Simulation summary

formula; space group; system; functional; remark; result
non-crystalline Al2O3 with 7.2 surface OH groups per square nanometer; -; "MoO2Cl2 adsorbed on a full inhibitor layer of CF3C2H4SH (bound by CF3C2H4SH + OH* → C3H4SF3* + H2O; 2.7 per nm²), less one molecule per cell,, A = 1.11 nm², P = 10 Pa"; transition-state theory on rev-vdW-DF2//r2SCAN+rVV10; "not checked against measurements; one patch of a glass that a learned potential made; the slab has a lower form; with estimated vibrations"; log10 of the fractional coverage of physisorbed or chemisorbed intact molecules in equilibrium with the gas at 400 °C, not counting reactions -5.5
4H-SiC (P63mc) with As on 0.781% of the Si sites (3.8×10²⁰ cm⁻³); -; periodic array of neutral dopants, site beside 4 C (quasi-cubic), at the undoped r2SCAN lattice, site symmetry 3m, no spin-orbit coupling; TASK on r2SCAN geometries; "not checked against measurements; another form is close in energy, and other methods may prefer it"; impurity potential seen by electrons 0.00 eV from E_C at a crystal momentum transfer of 1.18 Å⁻¹ (rms matrix element × V_cell) 20 eV Å³
amorphous InGaZnO4 (cooled at 3 K/ps); -; "11 non-hydroxyl O atoms (those within 4 Å of the defect) at interstitial H (charge -1; as a hydroxyl; nearest metals Ga at 2.3 Å, Ga at 2.5 Å, In at 2.7 Å, In at 2.9 Å and Ga at 2.9 Å)"; r2SCAN; "not checked against measurements; a learned potential made the glass; it may ionize in a larger cell; metals trap two of the electrons, and in HSE06 such forms are almost never as stable as charge +1; includes a lasting rearrangement of the glass; without the cell's charged background, about 0.2 eV higher per unit of positive charge"; average initial-state O 1s BE shift vs. the same atoms in the defect-free cell -0.04 eV
bare Mo(110); -; Mo atom (bonded to 10 C, and to 3 Mo of the surface) of intact adsorbed Mo(C6H6)2, coverage 0.89 per nm²; RPBE ΔSCF on r2SCAN+rVV10 geometries; "its lab check passed, but had no case like this; partly dissociated, with a bond stretched by over 18%; at best metastable, as a reacted form is lower; less sure for a transition metal in a compound"; "binding energy E_b of the molybdenum 3d5/2 level with respect to the Fermi energy after calibration to one experimental line 227.99 eV; E_B(Mo 3d5/2) − E_B(substrate Mo 3d5/2) 0.10 eV"
bare (100) face of TiN; -; reaction imidazole → C3H3N2* + H* (by C-H scission, on the surface's metal atoms), A = 1.16 nm², P = 10 Pa; transition-state theory on rev-vdW-DF2//r2SCAN+rVV10; "this method missed its lab check on sticking probabilities; its electronic state is in doubt"; "E_a(from adsorbed state, 250 °C) in the Arrhenius rate law 1.00 eV; log10 k_fwd (k_fwd in s⁻¹, adsorbed reactant) at 250 °C 2.9; log10(k_−1/s⁻¹) for the reverse step at 250 °C 6.2; log10 of the reaction probability per impingement at T = 250 °C -5.0"
slab of Si0.5Ge0.5(100)-(2×1) with one Cl at each end of every surface dimer; -; recoil ejection of Cl from the surface, kick 50° from the outward normal at a random open azimuth to the Cl atom, which has 1 Cl-Ge bond to the surface and is outermost, 1.22 nm² cell at 0 K; r2SCAN; Bader's method divides the host's own bonds unreliably; average Bader charge on the bonded Ge neighbours prior to recoil 0.40 e
amorphous multicomponent oxide with In, Ga and Zn cations in a mole ratio of 2:2:1; -; Ga atom (bonded to 4 O at 1.84 to 1.88 Å), pristine, quenched model 2; r2SCAN; "such values missed their lab check; a learned potential made the glass"; "C_Q (e²qQ/h) of ⁷¹Ga 8.9 MHz; asymmetry η_Q of the quadrupole coupling tensor 0.46"
amorphous multicomponent oxide with In, Ga and Zn cations in a mole ratio of 2:1:1; -; "O atom (bonded to 1 Ga and 2 Zn; to 2 Ga and 2 Zn without the defect; 3.05 Å from the defect) at an O vacancy holding one H (charge -1; as H on metal; the missing O was bonded to 2 In and 2 Zn; nearest metals Zn at 1.5 Å, Zn at 2.1 Å, In at 2.5 Å, In at 2.5 Å and In at 2.9 Å)"; HSE06 on r2SCAN geometries; "such values missed their lab check; a learned potential made the glass; it may ionize in a larger cell; metals trap two of the electrons, and in HSE06 such forms are almost never as stable as charge +1; includes a lasting rearrangement of the glass"; nuclear quadrupole coupling constant C_Q of ¹⁷O 2.83 MHz
interstitial H near the a-HfO2/a-InGaZn4O7 interface; -; 2.7 Å from interface 1 in a-HfO2, bonded to 1 O for q = +1 and to 1 Ga + 1 Zn for q = -1; HSE06; "one site in one model; its depth differs with its charge; this method missed its lab check"; U_eff (q = 0) -4.50 eV
YAG (Y3Al5O12); -; yttrium-site carbon; r2SCAN with HSE06 band edges; this method missed its lab check; maximum stable charge state, q_max 1 e
o-Hf0.5Zr0.5O2 (Pca2₁, polar); -; (011) epitaxial film, -1% biaxial strain, alloy modeled by one Hf16Zr16O64 SQS; HSE06 on r2SCAN+rVV10 geometries; not checked against measurements; calculated band gap 5.7 eV
bare W(110); -; "reaction CH3O3S* + H2O → MeSO3H + OH* at a full inhibitor layer of methanesulfonic acid (bound by MeSO3H → CH3SO3* + ½ H2; 6.1 per nm²), 1.48 nm² cell"; rev-vdW-DF2//r2SCAN+rVV10; r2SCAN+rVV10 missed its lab check on layers' densities and losses; "reaction energy with the products still adsorbed, referenced to the separated reactants 0.46 eV; reaction energy between isolated reactants and isolated products 0.45 eV; desorption energy E_des of the gas-phase product -0.01 eV"
H-terminated Ge(110) except at the reaction site; -; reaction SiH3CH3(g) → SiH3* + CH3* (dissociative adsorption) at two bonded surface atoms (bare Ge and bare Ge), slab model with a 1.36 nm² lateral cell; r2SCAN+rVV10; -; "Si-Ge bond length of the newly formed bond in the product 2.39 Å; C-Ge bond length of the newly formed bond in the product 1.97 Å"
tetragonal P42/nmc HfO2 with Y substituting 6.25% of the cation sites and charge-compensating vacancies on 1.56% of the O sites; -; epitaxially strained to the (111) plane of the polar phase at +2% biaxial strain, in its own lowest-energy orientation, single Hf30Y2O63 SQS; r2SCAN; "not checked against measurements; the tetragonal cell is distorted, and is tetragonal only on average"; orientationally averaged ε_∞ 4.62
a Si dangling bond (backed by two Si and one O) near the interface of HfO2/SiO2 on Si(001); -; 0.5 Å into the Si from interface 4, the lower (001) face of Si against SiO2, total charge 0, reaction: Si-H + HCl → Si-Cl + H2; HISS; "one path at one site in one model; not checked against measurements"; "activation barrier in the forward direction 1.24 eV; reverse activation energy 1.49 eV; ΔE = E_final − E_initial -0.26 eV"
gaseous iPr-amd; -; name: the neutral radical of the N,N'-diisopropylacetamidinato ligand; ωB97M-V//ωB97X-D3(BJ); -; "N 2p AO contribution to the excess-electron MO (optimized anion) 88 %; C 2p AO contribution to the excess-electron MO (optimized anion) 6 %; r_rms (added-electron orbital, anion at its optimized geometry) 1.8 Å"
Al(CH3) on Ni(111); -; -; RPBE//rev-vdW-DF2; the same calculation in rev-vdW-DF2 missed its lab check; formation energy relative to Al(s), CH4(g) and H2(g) -0.53 eV
amorphous WO3 with an OH density of 4.1 nm⁻², as a model of native W oxide; -; "reaction O-[C5H13O2Si]* + Hf(NMe2)4 → O-Hf(NMe2)3* + [C5H13O2Si]NMe2 (Hf(NMe2)4 = tetrakis(dimethylamido)hafnium) at a full inhibitor layer of trimethoxy(propyl)silane (bound by Si(nPr)(OMe)3 + H* → SiC5H13O2* + CH4O; 2.0 per nm²), A = 1.46 nm², P = 10 Pa"; transition-state theory on HSE06-D3(BJ)//r2SCAN+rVV10; "not checked against measurements; from a constrained structure, not a true saddle; its electronic state is in doubt; one patch of a glass that a learned potential made; with estimated vibrations"; "log10 of the net rate per site in s⁻¹ at 150 °C, for this reaction in the absence of competing ones -31.0; log10 of the net rate per site in s⁻¹ at 250 °C, for this reaction in the absence of competing ones -26.1; log10 of the net rate per site in s⁻¹ at 350 °C, for this reaction in the absence of competing ones -22.8"
the aqueous conversion of [Bi(SO4)(H2O)6]⁺ (capped trigonal prismatic, singlet, ligand bound by 1 sulfuryl O) to [Bi(SO4)(H2O)7]⁺ (dodecahedral, singlet, ligand bound by 1 sulfuryl O); -; "balanced by liquid water; ligand, in any protonation state: sulfate"; LC-ωPBE-D3(BJ)/SMD//B3LYP-D4 with no outer waters; not checked against measurements; standard ΔG at 25 °C 7.3 kJ/mol
amorphous In-Ga-O with In:Ga = 3:1; -; "O atom (bonded to 3 In; 3.48 Å from the defect) at an O vacancy (charge 0; the missing O was bonded to 3 In and 1 Ga; nearest metals Ga at 1.5 Å, In at 1.8 Å, In at 2.4 Å, In at 3.3 Å and Ga at 3.3 Å)"; LAK on r2SCAN geometries; "such values missed their lab check; a learned potential made the glass"; nuclear quadrupole coupling constant C_Q of ¹⁷O 5.80 MHz
reaction RuO(OH)* + H* → RuO* + H2O* on the Ru(10-11) surface; -; -; harmonic transition-state theory on rev-vdW-DF2; "this method missed its lab check on barriers; the saddle is only one stage's, and another may be higher; DFT didn't follow the whole path"; "base-10 logarithm of the per-site forward rate constant in s⁻¹ at 200 °C and unit coverages 1.6; base-10 logarithm of the per-site forward rate constant in s⁻¹ at 300 °C and unit coverages 3.7; base-10 logarithm of the per-site forward rate constant in s⁻¹ at 400 °C and unit coverages 5.3; 300 °C reverse rate constant per site at unit coverages, log10(k/s⁻¹) 11.5"
Mo2N; I41/amd; randomly placed N vacancies, 6.2 per 100 lattice sites, or 19% of the N sites; r2SCAN on PBEsol geometries; "the perfect host distorts too; even the perfect host changes shape in PBEsol, so it may not keep this structure"; "estimated relative weight of Mo states in the Fermi-level PDOS 97 %; estimated relative weight of N states in the Fermi-level PDOS 3 %"
the aqueous equilibrium [MoF3(OH)(H2O)2] + HF ⇌ [MoF4(H2O)2] + H2O; -; -; PBE0-D3(BJ)/SMD//B3LYP-D4 with 12 explicit outer waters; not checked against measurements, and ωB97M-V/SMD's mean absolute error on binding constants is 1.8 log units; log K at 25 °C 2.8
monoclinic HfO2; P21/c, #14; pair made of oxygen-site sulfur and the oxygen self-interstitial, charge -2, on the O site with 3 Hf at 2.04 to 2.14 Å, atom: S with 5 Hf at 2.40 to 3.07 Å and 9 O at 2.60 to 3.01 Å, part of the defect; HSE06 ΔSCF on r2SCAN geometries; such values missed their lab check, which had only other elements; S 2p core-level binding energy shift relative to substitutional S on the O site in charge state 0 -0.52 eV